We ran transition-state theory on RPBE//r2SCAN+rVV10 on the reaction O-SiH3* + H2O → O-SiH2(OH)* + H2 (co-reactant's ligand exchange; following O-H* + SiH3(NiPr2) → O-SiH3* + HNiPr2; the grafted Si is bonded to one O of the surface) on hydroxylated α-Al2O3(0001), with 15.3 bridging OH per nm² (1.37 nm² cell) (remark: r2SCAN+rVV10 missed its lab check on barriers) and found that its base-10 logarithm of the forward reaction rate constant (s⁻¹) from the adsorbed complex at 300 °C is -2.9.
When an O atom (bonded to 2 In and 2 Ga; 2.86 Å from the defect) at interstitial H (charge +1; as a hydroxyl; nearest metals Ga at 2.5 Å, Ga at 2.5 Å, Ga at 3.3 Å, Zn at 3.4 Å and Ga at 3.5 Å) in non-crystalline In–Ga–Zn oxide with [In]:[Ga]:[Zn] = 1:3:2 is calculated with r2SCAN (remark: such values missed their lab check; a learned potential made the glass), the ¹⁷O quadrupole coupling C_Q (eQV_zz/h) is -1.78 MHz and the electric field gradient asymmetry parameter is 0.67.